## MoOCl3* → MoOCl2* + Cl* on Mo(110) precovered with 10.7 CO/nm², lateral cell area: 1.12 nm²
rev-vdW-DF2 results
remark: this method missed its lab check on clean surfaces' barriers; the saddle has no imaginary mode on a rigid slab; the top lies below the separated reactants or products
E_TS relative to the gas-phase reactant: -1.13 eV
transition-state energy relative to that on the clean surface, both referenced to the gas phase: 4.03 eV